{"formula": "non-crystalline Al2O3 carrying 7.2 OH per nm² of surface", "case": "intact adsorbed WF6, surface coverage 0.90 nm⁻²", "xc": "r²SCAN on r²SCAN+rVV10 geometries", "remark": "one small patch, and a learned potential made the glass; the surface is metastable, as it has a lower form; a bond of the surface opens", "ΔVL on adsorption with respect to the adsorbate-free substrate [eV]": 0.44}
{"formula": "Si(100)-(2×1) with two Cl atoms per dimer, one at each end", "case": "reacted Si2H6 (split into ClH3Si (with Cl from the slab, with no bond to the surface) and SiH3 (on Si)), surface coverage 0.85 nm⁻²", "xc": "r²SCAN on r²SCAN+rVV10 geometries", "remark": "other products may be lower", "ΔVL on adsorption with respect to the adsorbate-free substrate [eV]": -0.03}
{"formula": "α-cristobalite SiO2(101) with 4.9 Q³ silanols/nm²", "case": "adsorbed product of the step O-Hf(OMe)3* + H2O → O-Hf(OH)(OMe)2* + MeOH (earlier: Hf(OMe)4 monomer binds at O-H and loses OMe as MeOH), surface coverage 0.61 nm⁻²", "xc": "r²SCAN on r²SCAN+rVV10 geometries", "remark": "the product may have lower forms", "ΔVL on adsorption with respect to the adsorbate-free substrate [eV]": -0.57}
{"formula": "HfO2(-111) (monoclinic, clean surface)", "case": "intact adsorbed octafluorocyclobutane, surface coverage 0.76 nm⁻²", "xc": "r²SCAN on r²SCAN+rVV10 geometries", "ΔVL on adsorption with respect to the adsorbate-free substrate [eV]": -0.35}
{"formula": "ZrO2(-111) (monoclinic, hydroxylated, bridging OH at 4.5 nm⁻²)", "case": "reacted Cl2 (split into Cl (on Zr) and ClHO (with OH from the slab, on Zr)), surface coverage 0.75 nm⁻²", "xc": "r²SCAN on r²SCAN+rVV10 geometries", "remark": "other products may be lower", "ΔVL on adsorption with respect to the adsorbate-free substrate [eV]": 0.51}
{"formula": "β-Si3N4 (0001) facet functionalized with NH2 at 6.0/nm² and NH at 6.0/nm²", "case": "adsorbed product of the step N-H* + AlMe3 → N-AlMe2* + CH4, surface coverage 0.67 nm⁻²", "xc": "r²SCAN on r²SCAN+rVV10 geometries", "remark": "the product may have lower forms", "ΔVL on adsorption with respect to the adsorbate-free substrate [eV]": 0.42}